Computed values

| Crystal | Symmetry | Functional | Result |
|---|---|---|---|
| orthorhombic SrMgAl | Imm2 | r2SCAN | density 2.68 g/cm³; atomisation energy per atom 2.52 eV/atom; D(EF) 0.50 per eV per atom |
| monoclinic NaCuZr2S5 | C2/m | r2SCAN+rVV10 | magnetic moment 0.00 μ_B/atom |